First-principles data

Task: estimate the r²SCAN result for the GaHgSbTe (102) surface (I2_12_12_1).
Answer: surface energy 0.31 J m⁻²